DFT results

compound  space group  theory  result
La6PdZn  I4/mmm, No. 139  r2SCAN  plasma frequency 2.89 eV; rms Fermi velocity 3.22 ×10⁵ m/s; resistivity times mean free path 20.5 ×10⁻¹⁶ Ω m²; lowest plasma frequency 1.19 eV; highest plasma frequency 3.43 eV; resistivity times mean free path along best axis 14.8 ×10⁻¹⁶ Ω m²
Mn2NiZn  P4mm, No. 99  r2SCAN  plasma frequency 3.65 eV; rms Fermi velocity 3.66 ×10⁵ m/s; resistivity times mean free path 14.6 ×10⁻¹⁶ Ω m²; lowest plasma frequency 0.84 eV; highest plasma frequency 4.43 eV; resistivity times mean free path along best axis 9.97 ×10⁻¹⁶ Ω m²
Sc3Pd5In  P63/mcm  r2SCAN  plasma frequency 3.48 eV; rms Fermi velocity 4.08 ×10⁵ m/s; resistivity times mean free path 18.5 ×10⁻¹⁶ Ω m²; lowest plasma frequency 3.42 eV; highest plasma frequency 3.59 eV; resistivity times mean free path along best axis 17.5 ×10⁻¹⁶ Ω m²
CaIr4B4  P42/nmc, No. 137  r2SCAN  plasma frequency 3.88 eV; rms Fermi velocity 4.44 ×10⁵ m/s; resistivity times mean free path 15.6 ×10⁻¹⁶ Ω m²; lowest plasma frequency 3.07 eV; highest plasma frequency 4.22 eV; resistivity times mean free path along best axis 13.7 ×10⁻¹⁶ Ω m²
MgRuBi  I4/mmm, No. 139  r2SCAN  plasma frequency 2.69 eV; rms Fermi velocity 3.48 ×10⁵ m/s; resistivity times mean free path 26.1 ×10⁻¹⁶ Ω m²; lowest plasma frequency 2.28 eV; highest plasma frequency 2.88 eV; resistivity times mean free path along best axis 22.8 ×10⁻¹⁶ Ω m²
ScHfPt4In2  P-6m2, No. 187  r2SCAN  plasma frequency 4.50 eV; rms Fermi velocity 5.10 ×10⁵ m/s; resistivity times mean free path 13.4 ×10⁻¹⁶ Ω m²; lowest plasma frequency 3.51 eV; highest plasma frequency 4.92 eV; resistivity times mean free path along best axis 11.4 ×10⁻¹⁶ Ω m²
La2Ir4ZnSn3  P-4m2, No. 115  r2SCAN  plasma frequency 3.43 eV; rms Fermi velocity 3.84 ×10⁵ m/s; resistivity times mean free path 17.7 ×10⁻¹⁶ Ω m²; lowest plasma frequency 2.78 eV; highest plasma frequency 3.70 eV; resistivity times mean free path along best axis 15.9 ×10⁻¹⁶ Ω m²
Y6Se2S3  R-3m, No. 166  r2SCAN  plasma frequency 3.50 eV; rms Fermi velocity 4.68 ×10⁵ m/s; resistivity times mean free path 20.5 ×10⁻¹⁶ Ω m²; lowest plasma frequency 2.81 eV; highest plasma frequency 3.80 eV; resistivity times mean free path along best axis 18.1 ×10⁻¹⁶ Ω m²
ordered Ag3In0.5Ga0.5  R-3, No. 148  r2SCAN  plasma frequency 6.09 eV; rms Fermi velocity 10.2 ×10⁵ m/s; resistivity times mean free path 14.3 ×10⁻¹⁶ Ω m²; lowest plasma frequency 5.92 eV; highest plasma frequency 6.17 eV; resistivity times mean free path along best axis 14.0 ×10⁻¹⁶ Ω m²
Ca4AlN  Cmcm, No. 63  r2SCAN+rVV10  plasma frequency 1.92 eV; rms Fermi velocity 3.16 ×10⁵ m/s; resistivity times mean free path 47.4 ×10⁻¹⁶ Ω m²; lowest plasma frequency 0.60 eV; highest plasma frequency 2.95 eV; resistivity times mean free path along best axis 22.9 ×10⁻¹⁶ Ω m²
Y2Rh4AlGe3  P-4m2, No. 115  r2SCAN  plasma frequency 4.06 eV; rms Fermi velocity 3.74 ×10⁵ m/s; resistivity times mean free path 12.9 ×10⁻¹⁶ Ω m²; lowest plasma frequency 3.10 eV; highest plasma frequency 4.47 eV; resistivity times mean free path along best axis 11.1 ×10⁻¹⁶ Ω m²
LaMgCu2Zn  I-4m2  r2SCAN  plasma frequency 5.48 eV; rms Fermi velocity 6.06 ×10⁵ m/s; resistivity times mean free path 10.3 ×10⁻¹⁶ Ω m²; lowest plasma frequency 5.42 eV; highest plasma frequency 5.50 eV; resistivity times mean free path along best axis 10.2 ×10⁻¹⁶ Ω m²
Hf2Ir2Sn  P4/mbm, No. 127  r2SCAN  plasma frequency 2.74 eV; rms Fermi velocity 6.26 ×10⁵ m/s; resistivity times mean free path 43.4 ×10⁻¹⁶ Ω m²; lowest plasma frequency 2.44 eV; highest plasma frequency 2.87 eV; resistivity times mean free path along best axis 39.2 ×10⁻¹⁶ Ω m²
Y5GeSe4  I4/m, No. 87  r2SCAN  plasma frequency 4.73 eV; rms Fermi velocity 7.40 ×10⁵ m/s; resistivity times mean free path 16.8 ×10⁻¹⁶ Ω m²; lowest plasma frequency 4.55 eV; highest plasma frequency 5.08 eV; resistivity times mean free path along best axis 15.0 ×10⁻¹⁶ Ω m²
PdAuZn6  P4/mmm  r2SCAN  plasma frequency 7.85 eV; rms Fermi velocity 12.6 ×10⁵ m/s; resistivity times mean free path 10.5 ×10⁻¹⁶ Ω m²; lowest plasma frequency 6.77 eV; highest plasma frequency 8.35 eV; resistivity times mean free path along best axis 9.43 ×10⁻¹⁶ Ω m²
Co4GaS8  F-43m, No. 216  r2SCAN  plasma frequency 1.09 eV; rms Fermi velocity 0.99 ×10⁵ m/s; resistivity times mean free path 44.9 ×10⁻¹⁶ Ω m²; spin polarisation of current -89 %